Calculated properties

With r2SCAN ΔSCF, we obtain for Au on Ga's site in β-Ga2O3 [C2/m] (charge +2, on the Ga site with 6 O at 1.94 to 2.07 Å, atom: O with 2 Ga at 1.89 to 2.01 Å and 1 Au at 2.00 Å, 2.0 Å from the defect) (remark: such values missed their lab check; less sure, as charge may have moved towards the hole) a core-level O 1s binding-energy shift (relative to the same site in the perfect crystal) of 1.35 eV, a core-level O 1s binding-energy shift (relative to the mean over O's sites in the perfect crystal) of 1.12 eV and a final-state (screening) part of the O 1s shift (relative to the same site in the perfect crystal) of -0.72 eV.
Calculations on an O atom (of a hydroxyl; neighbours Zn at 2.11 Å (which has 4 O), In at 2.24 Å (5 O), Zn at 2.25 Å (4 O); H at 0.975 Å; 0.98 Å from the defect) at interstitial H (charge +1; as a hydroxyl; nearest metals Zn at 2.4 Å, Zn at 2.4 Å, Ga at 2.7 Å, In at 2.9 Å and Zn at 3.4 Å) in low-density a-InGaZnO4 model with ρ = 4.75 g·cm⁻³ with LAK ΔSCF on r2SCAN geometries (remark: a learned potential made the glass; without the cell's charged background, about 0.2 eV higher per unit of positive charge) yield a core-level O 1s binding-energy shift (relative to its element's mean in the defect-free film) of 1.53 eV.
Calculations on an O atom (neighbours Ga at 1.85 Å (which has 4 O), Ga at 1.93 Å (4 O), Zn at 1.97 Å (4 O); 3.58 Å from the defect) at an O vacancy holding one H (charge -1; as H on metal; the missing O was bonded to 2 In and 1 Ga; nearest metals Ga at 1.8 Å, In at 1.8 Å, In at 2.0 Å, Ga at 3.2 Å and Ga at 3.2 Å) in amorphous InGaZnO_x (In/Ga/Zn molar ratio 1/3/2) with LAK ΔSCF on r2SCAN geometries (remark: not checked against measurements; a learned potential made the glass; it may ionize in a larger cell; metals trap two of the electrons, and in HSE06 such forms are almost never as stable as charge +1; without the cell's charged background, about 0.2 eV higher per unit of positive charge) yield a core-level O 1s binding-energy shift (relative to its element's mean in the defect-free film) of 0.05 eV.
With r2SCAN ΔSCF, we obtain for an O atom (of a hydroxyl; neighbours Zn at 2.06 Å (which has 5 O), In at 2.17 Å (6 O), In at 2.39 Å (5 O); H at 1.015 Å; 1.01 Å from the defect) at interstitial H (charge -1; as a hydroxyl; nearest metals Zn at 2.4 Å, In at 2.6 Å, In at 2.7 Å, In at 2.7 Å and In at 2.8 Å) in amorphous InGaZnO_x (In/Ga/Zn molar ratio 5/1/3) (remark: a learned potential made the glass; it may ionize in a larger cell; metals trap two of the electrons, and in HSE06 such forms are almost never as stable as charge +1; without the cell's charged background, about 0.2 eV higher per unit of positive charge) a core-level O 1s binding-energy shift (relative to its element's mean in the defect-free film) of 0.29 eV.
With PBEsol ΔSCF on HSE06 geometries, we obtain for an O atom (bonded to 1 Si at 1.71 Å and 2 Hf at 2.07 to 2.16 Å; 3.0 Å from the defect's centre; 0.2 Å into the monoclinic HfO2 from the interface) at interstitial H (charge +1; 2.2 Å into the amorphous SiO2 from the interface) in a stack of HfO2 (monoclinic, (001) orientation) on SiO2 (amorphous) (remark: atoms' shifts narrowly missed their lab check; one small model of the interface; includes a wider rearrangement of the stack) a core-level O 1s binding-energy shift (relative to the same atom without the defect) of 1.95 eV, an initial-state part of the O 1s shift (relative to the same atom without the defect) of 1.52 eV and a final-state (screening) part of the O 1s shift (relative to the same atom without the defect) of 0.43 eV.
Calculations on an O atom (of a hydroxyl; neighbours Zn at 1.97 Å (which has 5 O), In at 2.31 Å (5 O), In at 2.34 Å (5 O); H at 0.998 Å; 1.0 Å from the defect) at interstitial H (charge +1; as a hydroxyl; nearest metals Zn at 2.3 Å, Zn at 2.3 Å, In at 2.6 Å, In at 2.9 Å and In at 3.0 Å) in amorphous In-Ga-Zn oxide (In:Ga:Zn = 3:1:2) with r2SCAN ΔSCF (remark: a learned potential made the glass; without the cell's charged background, about 0.2 eV higher per unit of positive charge) yield a core-level O 1s binding-energy shift (relative to its element's mean in the defect-free film) of 1.47 eV.
Calculations on an O atom (neighbours Zn at 1.95 Å (which has 4 O), Ga at 1.99 Å (5 O), In at 2.10 Å (5 O)) in amorphous InGaZnO_x (In/Ga/Zn molar ratio 4/2/3) (pristine structure from quench run 2) with LAK ΔSCF on r2SCAN geometries (remark: not checked against measurements; a learned potential made the glass) yield a core-level O 1s binding-energy shift (relative to its element's mean in the defect-free film) of 0.12 eV.
With r2SCAN ΔSCF, we obtain for an O atom (of a hydroxyl; neighbours Zn at 2.02 Å (which has 4 O), Zn at 2.09 Å (5 O), In at 2.17 Å (6 O); H at 0.996 Å; 1.0 Å from the defect) at interstitial H (charge +1; as a hydroxyl; nearest metals Zn at 2.4 Å, In at 2.6 Å, Zn at 2.6 Å, Ga at 2.7 Å and In at 2.8 Å) in amorphous InGaZnO_x (In/Ga/Zn molar ratio 2/1/1) (remark: a learned potential made the glass; includes a lasting rearrangement of the glass; without the cell's charged background, about 0.2 eV higher per unit of positive charge) a core-level O 1s binding-energy shift (relative to its element's mean in the defect-free film) of 1.03 eV.
With r2SCAN ΔSCF, we obtain for a lithium–carbon defect pair (Li_i–C_Si) in alpha-quartz SiO2 [P3221] (charge -1, atom: O with 1 C at 1.36 Å and 1 Si at 1.64 Å, 1.4 Å from the defect) (remark: such values missed their lab check) a core-level O 1s binding-energy shift (relative to the perfect crystal) of -0.72 eV, an initial-state part of the O 1s shift (relative to the perfect crystal) of -0.28 eV and a final-state (screening) part of the O 1s shift (relative to the perfect crystal) of -0.44 eV.
Calculations on an O atom (in O4Ru; bonded to Ru, and to 2 Mo of the surface) of reacted RuO4 (split into O3Ru (on Mo) and O (on Mo)) on Mo(110)-(2×1)-O (θ = 1/2, 3-fold hollow sites) (at a coverage of 0.89/nm²) with RPBE ΔSCF on r2SCAN+rVV10 geometries (remark: not checked against measurements; other products may be lower) yield a core-level O 1s binding-energy shift (relative to O bonded to Ru in gaseous RuO4, after adding the adsorbate-free surface's work function) of -4.04 eV.
With LAK ΔSCF on r2SCAN geometries, we obtain for an O atom (neighbours Ga at 1.83 Å (which has 4 O), Zn at 1.94 Å (4 O), In at 2.18 Å (5 O)) in amorphous InGaZnO_x (In/Ga/Zn molar ratio 1/3/6) (pristine structure from quench run 3) (remark: not checked against measurements; a learned potential made the glass) a core-level O 1s binding-energy shift (relative to its element's mean in the defect-free film) of -0.12 eV.
With PBEsol ΔSCF on HSE06 geometries, we obtain for an O atom (bonded to 2 Ga at 1.79 to 2.01 Å and 1 In at 2.14 Å; 3.7 Å from the defect's centre; 2.4 Å into the amorphous InGa3Zn2O8 from the interface) at an O vacancy (charge 0; 4.1 Å into the amorphous InGa3Zn2O8 from the interface) in a stack of amorphous InGa3Zn2O8 capped with amorphous HfO2 (remark: atoms' shifts narrowly missed their lab check; one small model of the interface; includes a wider rearrangement of the stack) a core-level O 1s binding-energy shift (relative to the mean line inside the amorphous InGa3Zn2O8 without the defect) of -0.82 eV, an initial-state part of the O 1s shift (relative to the mean line inside the amorphous InGa3Zn2O8 without the defect) of -0.65 eV and a final-state (screening) part of the O 1s shift (relative to the mean line inside the amorphous InGa3Zn2O8 without the defect) of -0.17 eV.
With LAK ΔSCF on r2SCAN geometries, we obtain for an O atom (neighbours Ga at 1.82 Å (which has 5 O), Zn at 1.87 Å (4 O), Zn at 1.95 Å (5 O)) in amorphous In-Ga-Zn oxide (In:Ga:Zn = 2:1:2) (defect-free, quenched sample 2) (remark: not checked against measurements; a learned potential made the glass) a core-level O 1s binding-energy shift (relative to its element's mean in the defect-free film) of -0.17 eV.
With r2SCAN ΔSCF, we obtain for W on In's site next to interstitial O in bixbyite In2O3 [Ia-3] (charge +3, on the In site with 6 O at 2.13 to 2.23 Å, atom: O with 1 O at 1.47 Å, 1 W at 2.02 Å and 1 In at 2.23 Å, part of the defect) (remark: such values missed their lab check) a core-level O 1s binding-energy shift (relative to the perfect crystal) of 3.90 eV, an initial-state part of the O 1s shift (relative to the perfect crystal) of 3.71 eV and a final-state (screening) part of the O 1s shift (relative to the perfect crystal) of 0.19 eV.
Calculations on an O atom (bonded to 2 Si at 1.63 to 1.64 Å with an angle of 138°; 2.7 Å from the defect's centre; 3.7 Å into the amorphous SiO2 from the interface) at interstitial C (charge 0; 4.7 Å into the amorphous SiO2 from the interface) in a stack of heterostructure of SiO2 on 4H-SiC with (11-20) substrate orientation with PBEsol ΔSCF on HSE06 geometries (remark: atoms' shifts narrowly missed their lab check; one small model of the interface) yield a core-level O 1s binding-energy shift (relative to the same atom without the defect) of -0.14 eV, an initial-state part of the O 1s shift (relative to the same atom without the defect) of 0.05 eV and a final-state (screening) part of the O 1s shift (relative to the same atom without the defect) of -0.19 eV.
With r2SCAN ΔSCF, we obtain for an O atom (neighbours Ga at 1.80 Å (which has 4 O), Ga at 1.83 Å (4 O), In at 2.22 Å (4 O); 3.0 Å from the defect) at an O vacancy (charge 0; the missing O was bonded to 1 In and 3 Ga; nearest metals In at 1.8 Å, Ga at 1.9 Å, Ga at 2.3 Å, Ga at 2.3 Å and Ga at 3.2 Å) in amorphous In-Ga oxide (In:Ga = 1:2) (remark: not checked against measurements; a learned potential made the glass) a core-level O 1s binding-energy shift (relative to its element's mean in the defect-free film) of 0.00 eV.
Calculations on an O atom (neighbours Zn at 2.05 Å (which has 4 O), In at 2.05 Å (5 O), Zn at 2.07 Å (4 O), In at 2.28 Å (5 O); 2.5 Å from the defect) at an O vacancy (charge +2; the missing O was bonded to 1 In and 3 Zn; nearest metals Zn at 2.0 Å, Zn at 2.0 Å, Zn at 2.3 Å, In at 2.7 Å and In at 3.3 Å) in amorphous In-Zn-O with In:Zn = 2:1 with HSE06 ΔSCF on r2SCAN geometries (remark: not checked against measurements; a learned potential made the glass; without the cell's charged background, about 0.2 eV higher per unit of positive charge) yield a core-level O 1s binding-energy shift (relative to its element's mean in the defect-free film) of 0.27 eV.
Calculations on Si on Zr's site next to interstitial O in monoclinic ZrO2 [P21/c] (charge 0, atom: O with 1 O at 1.46 Å, 1 Si at 1.75 Å and 1 Zr at 2.44 Å, part of the defect) with HSE06 ΔSCF on r2SCAN geometries (remark: such values missed their lab check) yield a core-level O 1s binding-energy shift (relative to the mean over O's sites in the perfect crystal) of 2.17 eV.
With PBEsol ΔSCF on r2SCAN+rVV10 geometries, we obtain for an O atom (bonded to H and C; donating an H bond to O) of intact adsorbed acetylacetone (enol) on bare β-Si3N4(0001) (coverage 0.67 per nm²) (remark: not checked against measurements; the surface is metastable, as it has a lower form; at best metastable, as a reacted form is lower; less sure, as electrons probably drifted into a level that the hole pulls down) a core-level O 1s binding-energy shift (relative to O bonded to H and C in gaseous Hacac) of 0.98 eV.
With RPBE ΔSCF on r2SCAN+rVV10 geometries, we obtain for an O atom (bonded to Mo, and to Ti of the surface) of intact adsorbed MoO2Cl2 on bare C54-TiSi2(001) (coverage 0.64 per nm²) (remark: not checked against measurements; the thin slab distorts; the surface is metastable, as it has a lower form; partly dissociated, with a bond stretched by over 18%; at best metastable, as a reacted form is lower) a core-level O 1s binding-energy shift (relative to O bonded to Mo in gaseous MoO2Cl2, after adding the adsorbate-free surface's work function) of -4.77 eV.
With LAK ΔSCF on r2SCAN geometries, we obtain for an O atom (neighbours Ga at 1.83 Å (which has 5 O), Ga at 1.89 Å (4 O), Ga at 1.99 Å (6 O)) in amorphous In-Ga-O with In:Ga = 1:5 (pristine structure from quench run 2) (remark: not checked against measurements; a learned potential made the glass) a core-level O 1s binding-energy shift (relative to its element's mean in the defect-free film) of -0.34 eV.
Calculations on an O atom (in CHO2; bonded to C, and to Rh of the surface) of reacted HCOOH (split into CHO2 (on Rh) and H (on Rh)) on bare Rh(111) (coverage 1.01 per nm²) with PBEsol ΔSCF on r2SCAN+rVV10 geometries (remark: not checked against measurements; other products may be lower) yield a core-level O 1s binding-energy shift (relative to O bonded to C in gaseous HCOOH, after adding the adsorbate-free surface's work function) of -2.62 eV.
Calculations on an O atom (neighbours Ga at 1.82 Å (which has 4 O), Zn at 1.90 Å (4 O), In at 2.16 Å (5 O); 2.71 Å from the defect) at interstitial H (charge -1; as H on metal; nearest metals Zn at 1.7 Å, Zn at 1.7 Å, Ga at 2.8 Å, Zn at 3.0 Å and In at 3.1 Å) in amorphous InGaZnO_x (In/Ga/Zn molar ratio 5/1/6) with HSE06 ΔSCF on r2SCAN geometries (remark: not checked against measurements; a learned potential made the glass; usually not the lowest form at this charge; without the cell's charged background, about 0.2 eV higher per unit of positive charge) yield a core-level O 1s binding-energy shift (relative to its element's mean in the defect-free film) of -0.25 eV.
Calculations on an oxygen–germanium defect pair (O_C–Ge_C) in C [Fd-3m] (charge 0, atom: O with 2 C at 1.41 Å and 1 Ge at 1.76 Å, part of the defect) with r2SCAN ΔSCF (remark: such values missed their lab check) yield a core-level O 1s binding-energy shift (relative to interstitial O at charge 0) of 1.28 eV, an initial-state part of the O 1s shift (relative to interstitial O at charge 0) of 2.01 eV and a final-state (screening) part of the O 1s shift (relative to interstitial O at charge 0) of -0.73 eV.
Calculations on a hydrogen interstitial in ZrSiO4 [I41/amd] (charge +1, atom: O with 1 H at 1.00 Å, 1 Si at 1.71 Å and 2 Zr at 2.32 to 2.49 Å, 1.0 Å from the defect) with PBEsol ΔSCF on r2SCAN geometries (remark: such values missed their lab check) yield a core-level O 1s binding-energy shift (relative to the perfect crystal) of 2.61 eV.
Calculations on an O atom (bonded to 4 Hf at 2.05 to 2.69 Å; 2.1 Å from the defect's centre; 3.4 Å into the amorphous HfO2 from the electrode's outer plane) at an O vacancy (2.2 Å into the amorphous HfO2 from the electrode's outer plane) in a stack of amorphous HfO2 layer contacted on both sides by Ru(0001) with r2SCAN ΔSCF (remark: atoms' shifts narrowly missed their lab check; one small model of the interface; the stack has a lower, rebuilt form; includes a wider rearrangement of the stack) yield a core-level O 1s binding-energy shift (relative to the same atom without the defect) of 0.33 eV.
Calculations on an O atom (in AlClHO; bonded to H and Al; accepting an H bond from O) of the adsorbed product of the step O-AlCl2* + H2O → O-AlCl(OH)* + HCl (earlier: AlCl3 monomer binds at O-H and loses Cl as HCl) on hydroxylated alpha-phase Al2O3 (0001) with 15.3 × 10¹⁴ bridging OH groups per cm² (at a coverage of 0.73/nm²) with HSE06 ΔSCF on r2SCAN+rVV10 geometries (remark: not checked against measurements; the product may have lower forms) yield a core-level O 1s binding-energy shift (relative to O bonded to 2 H in gaseous H2O) of -4.73 eV.
With LAK ΔSCF on r2SCAN geometries, we obtain for an O atom (neighbours Ga at 1.86 Å (which has 4 O), In at 2.06 Å (5 O), In at 2.17 Å (3 O); 3.22 Å from the defect) at an O vacancy (charge 0; the missing O was bonded to 3 In; nearest metals In at 1.4 Å, In at 2.1 Å, In at 2.2 Å, In at 3.2 Å and In at 3.6 Å) in amorphous In-Ga-Zn oxide (In:Ga:Zn = 10:1:1) (remark: not checked against measurements; a learned potential made the glass) a core-level O 1s binding-energy shift (relative to its element's mean in the defect-free film) of 0.52 eV.
With r2SCAN ΔSCF on HSE06 geometries, we obtain for an O atom (bonded to 3 Al at 1.71 to 1.87 Å; 2.7 Å from the defect's centre; 5.2 Å into the amorphous Al2O3 from the interface at the Ga face (0001) of Al0.25Ga0.75N) at an O vacancy (charge +1; spin moment 1 μB; 3.2 Å into the amorphous Al2O3 from the interface at the N face (000-1) of Al0.25Ga0.75N) in a stack of Al2O3 on (0001)-oriented Al0.25Ga0.75N (remark: atoms' shifts narrowly missed their lab check; one small model of the interface; the glass has partly ordered; the mean of any spin-split line) a core-level O 1s binding-energy shift (relative to the mean line inside the amorphous Al2O3 without the defect) of 0.86 eV.
Calculations on tin at the hafnium position in baddeleyite-type HfO2 (charge -2, atom: O with 2 Hf at 1.98 to 2.07 Å and 1 Sn at 2.16 Å, 2.2 Å from the defect) with PBEsol ΔSCF on r2SCAN geometries (remark: such values missed their lab check) yield a core-level O 1s binding-energy shift (relative to the same site in the perfect crystal) of -0.83 eV and a core-level O 1s binding-energy shift (relative to the mean over O's sites in the perfect crystal) of -1.07 eV.
With HSE06 ΔSCF on r2SCAN geometries, we obtain for a hydrogen–hydrogen defect pair (H_i–H_i) in α-SnO [P4/nmm] (charge 0, atom: O with 4 Sn at 2.19 to 2.25 Å, 2.3 Å from the defect) (remark: such values missed their lab check) a core-level O 1s binding-energy shift (relative to the perfect crystal) of -0.09 eV.
With HSE06 ΔSCF, we obtain for an O atom (bonded to 2 Al at 1.75 to 1.91 Å and 1 Ga at 2.00 Å; 4.4 Å from the defect's centre; 2.5 Å into the amorphous Al2O3 from the interface) at an As vacancy (charge +1; 1.9 Å into the In0.5Ga0.5As from the interface) in a stack of Al2O3 film on a cation-terminated (001) In0.5Ga0.5As substrate (remark: atoms' shifts narrowly missed their lab check; one small model of the interface; the alloy is an ordered stand-in) a core-level O 1s binding-energy shift (relative to the same atom without the defect) of 0.81 eV.